Computed values

formula & space group & system & method & remark & result \\
\hline
PtSr₂H₄ & #139 & point defect V_Pt×, 35-atom simulation cell, with respect to the elemental phases & BEEF-vdW & doubtful: it includes the strain energy of another functional's geometry & formation energy E_f 1.89 eV \\
Y3Pt2Si3 & Cmcm & (110) surface, 7.8 Å film & HSE06 hybrid DFT & - & workfunction 3.26 eV \\
MoYO₃ & #62 & - & HSE12s & not the ground state & calculated band-gap energy 2.22 eV \\
CoGa2 & Cmcm & (001) surface, 22.4 Å film & r2SCAN meta-GGA & - & workfunction 4.28 eV \\
Ta2VMoC2 & P3m1 & neutral Mo interstitial, 24-atom cell, from the pure elements & MS0 & doubtful: it includes the strain energy of another functional's geometry & formation energy E_f 5.73 eV \\
YZr2Ga9 & P4/mmm & - & DFT (PBEsol) & doubtful & DOS within ~0.4 eV of EF 0.376 states/eV per atom \\
AuZr₈ & #139 & (100) surface plane, slab thickness = 14.3 Å & HSE06 hybrid DFT & doubtful: it includes the strain energy of another functional's geometry & surface energy 1.81 J m-2 \\
Ag₈Au₃ & #12 & (100) surface plane, slab thickness = 4.4 Å & EAM (force field) & - & surface energy 1.07 J m-2 \\
AuPt₂Sr₄ & #166 & (101̄1) surface plane, slab thickness = 8.8 Å & SCAN+rVV10 & - & DOS within ~0.2 eV of EF 0.694 states/eV per atom \\
Cu₃Sr₂O₅ & #65 & point defect Ag_Sr, 1 of 8 replaced & DFT (PBEsol) & - & ΔE_sub 6.32 eV \\
Zn₅Au₆Mg & #12 & point defect V_Zn× (site 2 of 3), 24-atom simulation cell, with respect to the elemental phases & BEEF-vdW & doubtful: it includes the strain energy of another functional's geometry & formation energy E_f 0.09 eV \\
YV4Fe8 & I4/mmm & Ti substituting for V, 1 in 8 & DFT (PBEsol) & doubtful & DOS within ~0.4 eV of EF 1.168 states/eV per atom; spin polarization P close to the Fermi level -5.87 %; total magnetic moment per cell 15.19 Bohr magnetons; largest atomic spin magnetic moment 1.315 Bohr magnetons \\
Pt₃SSe₃Te₂ & #8 & point defect Sb_Te (site 2 of 2), 1 of 12 replaced & rVV10 & - & DOS within ~0.4 eV of EF 0.297 states/eV per atom \\
TiHfCd₂O₆ & #146 & - & MACE-MPA-0 (machine-learned potential) & - & bulk elastic modulus 136 GPa \\
Nb₅S₂ & #2 & point defect V_Nb× (4-fold site), sulfur-rich, 28 atoms/cell & r2SCAN meta-GGA & - & formation energy E_f 0.53 eV \\
Ir₂Ba₂SO₃ & #6 & - & LAK & doubtful: it includes the strain energy of another functional's geometry & E_f -1.63 eV per atom \\
SnAu₈ & #139 & - & DFT-LDA & doubtful: it includes the strain energy of another functional's geometry & E_f 0.00 eV per atom \\
SrNiGe2 & Cmmm & (100) surface, 8.3 Å film & r2SCAN meta-GGA & - & average nearest-neighbor distance ⟨dNN⟩ 2.600 Å; slab thickness between the outermost nuclei 6.776 Å; minimum interatomic distance 2.329 Å \\
Cd₃MgS₃Se & #156 & (112̄0) surface plane, slab thickness = 6.2 Å & r2SCAN+SOC & doubtful: it includes the strain energy of another functional's geometry & surface energy 0.47 J m-2 \\
Ga2AlAs3 & Cc & (010) surface, 6.9 Å film & HISS+SOC & doubtful: it includes the strain energy of another functional's geometry & surface energy 0.69 J m-2 \\
YZr11 & P6/mmm & Hf substituting for Y, 1 in 4 & r2SCAN meta-GGA & - & DOS within ~0.4 eV of EF 1.154 states/eV per atom \\
Ag₇MgBa₂ & #115 & point defect Au_Mg, 1 of 4 replaced & r2SCAN meta-GGA & - & a-axis length 4.658 Å; lattice constant c 11.57 Å; mean distance between the dopant and its 8 nearest neighbours 3.065 Å; relative change in mean atomic volume -0.218 % \\
MgYAg2 & P4/mmm & - & DFT-LDA & - & calculated band-gap energy 0.00 eV \\
Ga₂In₃P₂Sb₃ & #160 & (112̄0) surface plane, slab thickness = 6.5 Å & r2SCAN meta-GGA & - & average nearest-neighbor distance ⟨dNN⟩ 2.587 Å; slab thickness between the outermost nuclei 5.227 Å; minimum interatomic distance 2.377 Å \\
Ga₈Ni₆Mg & #148 & (0001) surface plane, slab thickness = 9.6 Å & r2SCAN-L & - & DOS within ~0.2 eV of EF 0.326 states/eV per atom \\
ScWO4 & Cmmm & (010) surface, 10.4 Å film & HSE06 hybrid DFT & - & calculated band-gap energy 0.00 eV \\
BiSc₄TeSe₂ & #119 & - & r2SCAN meta-GGA & - & E_f -1.39 eV per atom \\
Zn₃MgSSe₃ & #8 & point defect Mg_Zn× (site 1 of 3), 32-atom simulation cell, with respect to the elemental phases & PET-MAD-S 1.6 (machine-learned potential) & - & formation energy E_f -1.18 eV \\
Ir₂RuW₃ & #123 & (101) surface plane, slab thickness = 8.0 Å & HSE06 hybrid DFT & - & DOS within ~0.2 eV of EF 0.708 states/eV per atom \\
Mn₃Ba₂As₂O₂ & #139 & (100) surface plane, slab thickness = 7.8 Å & HSE06 hybrid DFT & not the ground state & DOS within ~0.2 eV of EF 0.197 states/eV per atom; spin polarization P close to the Fermi level 53.65 %; largest atomic spin magnetic moment 4.121 Bohr magnetons \\
CdHgSSe & P3m1 & (11-20) surface, 6.4 Å film & DFT (PBEsol) & - & E_vac − E_VBM 5.77 eV \\
ruthenium diboride & - & (110) film, thickness ≈ 7 Å, Al substituted for the outermost B & r2SCAN meta-GGA & - & workfunction 3.82 eV \\